First-principles data

Within r²SCAN+rVV10, BeAl2S4 in No. 227 is found to have a net moment of 0.00 μB/atom. The (20-1) surface of Al4Si3O12 in C2/m was studied in r2SCAN meta-GGA, where its ionization energy equals 5.72 eV.